{"formula": "Y3SbP2", "sg": "Immm", "xc": "MACE-MPA-0 (machine-learned potential)", "formation enthalpy [eV atom⁻¹]": -1.43}
{"formula": "HfOs2", "sg": "P63/mmc", "xc": "PBEsol", "remark": "doubtful: it includes the strain energy of another functional's geometry", "formation enthalpy [eV atom⁻¹]": -0.37}
{"formula": "GeSi2C2Sn", "sg": "Imm2", "xc": "r2SCAN", "formation enthalpy [eV atom⁻¹]": 0.21}
{"formula": "In4AlGa3Se4Te4", "case": "sheet", "xc": "WC", "remark": "doubtful: it includes the strain energy of another functional's geometry", "formation enthalpy [eV atom⁻¹]": -0.36}
{"formula": "Mo2SeTe3", "sg": "Pm", "xc": "PBE+D3(BJ)", "formation enthalpy [eV atom⁻¹]": -0.32}
{"formula": "CuAu-type NaBi", "xc": "PBEsol", "formation enthalpy [eV atom⁻¹]": -0.31, "measured": "formation enthalpy -15.6 kcal/mol (298 K)"}
{"formula": "LiAgTaNbO6", "sg": "R3", "xc": "WC", "formation enthalpy [eV atom⁻¹]": -2.46}
{"formula": "TiO2", "sg": "P3121", "xc": "LAK", "remark": "doubtful: it includes the strain energy of another functional's geometry", "formation enthalpy [eV atom⁻¹]": -3.26, "measured": "TiO2 (phase not stated): formation enthalpy -909 kJ/mol (298 K)"}
{"formula": "TiNbSi4", "sg": "Amm2", "xc": "PET-OMat-S (machine-learned potential)", "formation enthalpy [eV atom⁻¹]": -0.50}
{"formula": "TiCrC2", "sg": "R-3m", "xc": "LDA", "remark": "doubtful: it includes the strain energy of another functional's geometry", "formation enthalpy [eV atom⁻¹]": -0.44}
{"formula": "CdI2-type iron dibromide", "case": "atomically thin sheet, 1L nanosheet", "xc": "rVV10", "formation enthalpy [eV atom⁻¹]": -0.59}
{"formula": "Sr3ZrTi2O9", "sg": "Cmmm", "xc": "RPBE", "formation enthalpy [eV atom⁻¹]": -3.14}
{"formula": "YScGaAl3N6", "sg": "C2", "xc": "LDA", "formation enthalpy [eV atom⁻¹]": -1.44}
{"formula": "vacancy-ordered double perovskite rubidium hexabromostannate(IV)", "xc": "LDA", "remark": "doubtful: it includes the strain energy of another functional's geometry", "formation enthalpy [eV atom⁻¹]": -1.47}
{"formula": "Ni6InSnBiSb", "sg": "Pmm2", "xc": "SevenNet-l3i5 (machine-learned potential)", "formation enthalpy [eV atom⁻¹]": -0.07}
{"formula": "La4Al3FeO12", "sg": "Im-3m", "xc": "PBE", "formation enthalpy [eV atom⁻¹]": -3.05}